Calculated properties

When Al7AuLa2 (space group P4mm) is calculated with HISS, the incompressibility is 85 GPa.
When HfTe (space group P-6m2) (at 4 GPa) is calculated with HSE12s, the mean density of states in a window of roughly ±0.2 eV centred on EF is 0.085 states/eV per atom.
We ran DFT (r2SCAN) on HfGa5 (space group Cmmm) and found that its lowest optical-branch frequency at the BZ center (negative for an imaginary mode) is 42.75 cm-1.
When FeLiSSe (space group I212121) is calculated with SevenNet-l3i5 (machine-learned potential) (remark: not the ground state), the lowest optical-branch frequency at the BZ center (negative for an imaginary mode) is 69.78 cm-1.
We ran rVV10 on Ni3O5Se (space group R3) and found that its total magnetic moment per atom is 0.21 μB/atom.
When Zr2GaC (space group R3m) is calculated with DFT (LDA), the mean atomic volume is 16.2 Å³/atom.
When TiNbVW (space group F-43m) (-1.5% biaxial strain in the (001) plane) is calculated with r2SCAN+rVV10, the calculated band-gap energy is 0.00 eV.
When 1T-titanium(IV) telluride is calculated with r2SCAN+SOC, the mean density of states in a window of roughly ±0.2 eV centred on EF is 0.446 states/eV per atom.